We ran r2SCAN on HSE06 geometries on a sodium-for-aluminum substitution (Na_Al) in wurtzite AlN (charge -1, spin 1/2, about Cs symmetry, nucleus: Al with 4 N at 1.87 to 1.91 Å, 1.91 Å from the atom with the most spin) (remark: the isotropic part lacks core polarization) and found that its ²⁷Al Fermi contact coupling A_iso is -23.0 MHz and its ²⁷Al anisotropic hyperfine constant b (A∥ = a + 2b) is 0.80 MHz.
When Hf on Al's site next to Zr on Al's site in alpha-Al2O3 (space group R-3c) (charge -1, spin 1/2, about C1 symmetry, nucleus: Al with 6 O at 1.82 to 1.99 Å, 3.5 Å from the atom with the most spin) is calculated with DD-PBE0 on HSE06 geometries (remark: the isotropic part lacks core polarization), the ²⁷Al Fermi contact coupling A_iso is 21.9 MHz and the ²⁷Al anisotropic hyperfine constant b (A∥ = a + 2b) is 0.41 MHz.